Simulation summary

LAK on r²SCAN geometries gives a Zn atom (bonded to 4 O; 3.64 Å from the defect) at an O vacancy holding one H (charge +1; as H on metal; the missing O was bonded to 1 In and 3 Zn; nearest metals Zn at 1.9 Å, Zn at 2.0 Å, In at 2.3 Å, Zn at 2.4 Å and Zn at 3.1 Å) in amorphous In-Zn oxide (In:Zn = 1:3) (remark: such values missed their lab check; a learned potential made the glass) a ⁶⁷Zn quadrupolar coupling constant C_Q of 18.6 MHz.
HSE06 on r²SCAN geometries gives a Zn atom (bonded to 3 O; 3.21 Å from the defect) at an O vacancy holding two H (charge 0; as two H on metals; the missing O was bonded to 1 In, 1 Ga and 1 Zn; nearest metals Ga at 1.7 Å, Zn at 1.8 Å, In at 2.7 Å, Zn at 2.8 Å and In at 3.5 Å) in low-density a-InGaZnO4 (ρ = 5.24 g/cm³) (remark: such values missed their lab check; a learned potential made the glass) a ⁶⁷Zn quadrupolar coupling constant C_Q of 53.0 MHz.
r2SCAN meta-GGA predicts that a Zn atom (bonded to 5 O; 3.86 Å from the defect) at an O vacancy holding one H (charge -1; as H on metal; the missing O was bonded to 1 In and 3 Zn; nearest metals In at 1.9 Å, Zn at 1.9 Å, Zn at 2.3 Å, Zn at 2.4 Å and Zn at 3.6 Å) in amorphous In-Zn oxide (In:Zn = 1:2) (remark: such values missed their lab check; a learned potential made the glass; it may ionize in a larger cell; metals trap two of the electrons, and in HSE06 such forms are almost never as stable as charge +1; the sign means little, as η is near 1) has a ⁶⁷Zn quadrupolar coupling constant C_Q of -14.2 MHz and an EFG asymmetry parameter η of 0.93.
HSE06 on r²SCAN geometries predicts that a Zn atom (bonded to 4 O; 3.70 Å from the defect) at interstitial H (charge -1; as a hydroxyl; nearest metals Zn at 2.3 Å, In at 2.6 Å, Ga at 2.7 Å, In at 2.8 Å and Ga at 2.8 Å) in amorphous In-Ga-Zn-O (In:Ga:Zn = 1:1:4) (remark: such values missed their lab check; a learned potential made the glass; it may ionize in a larger cell; metals trap two of the electrons, and in HSE06 such forms are almost never as stable as charge +1) has a ⁶⁷Zn quadrupolar coupling constant C_Q of 20.3 MHz.
LAK on r²SCAN geometries gives a Zn atom (bonded to 4 O; 3.21 Å from the defect) at interstitial H (charge -1; as H on metal; nearest metals Zn at 1.6 Å, Zn at 1.7 Å, Zn at 3.2 Å, Zn at 3.2 Å and Zn at 3.2 Å) in a-GaZnO (Ga:Zn = 1:5) (remark: such values missed their lab check; a learned potential made the glass; usually not the lowest form at this charge) a ⁶⁷Zn quadrupolar coupling constant C_Q of 19.5 MHz.
r2SCAN meta-GGA gives a Zn atom (bonded to 4 O; 2.34 Å from the defect) at interstitial H (charge -1; as H on metal; nearest metals In at 1.8 Å, Ga at 2.2 Å, Zn at 2.3 Å, In at 3.1 Å and In at 3.3 Å) in amorphous In-Ga-Zn oxide (In:Ga:Zn = 3:1:2) (remark: such values missed their lab check; a learned potential made the glass; usually not the lowest form at this charge) a ⁶⁷Zn quadrupolar coupling constant C_Q of 13.7 MHz and an EFG asymmetry parameter η of 0.07.
LAK on r²SCAN geometries gives a Zn atom (bonded to 4 O at 1.93 to 2.01 Å) in a-GaZnO (Ga:Zn = 1:2) (pristine, quenched model 1) (remark: such values missed their lab check; a learned potential made the glass) a ⁶⁷Zn quadrupolar coupling constant C_Q of 25.3 MHz.
HSE06 on r²SCAN geometries gives a Zn atom (bonded to 4 O; to 5 O without the defect; 3.46 Å from the defect) at interstitial H (charge -1; as a hydroxyl; nearest metals In at 2.6 Å, In at 2.7 Å, In at 2.7 Å, Zn at 2.8 Å and Ga at 2.9 Å) in amorphous In-Ga-Zn oxide (In:Ga:Zn = 5:1:6) (remark: such values missed their lab check; a learned potential made the glass; metals trap two of the electrons, and in HSE06 such forms are almost never as stable as charge +1; includes a lasting rearrangement of the glass) a ⁶⁷Zn quadrupolar coupling constant C_Q of 24.6 MHz.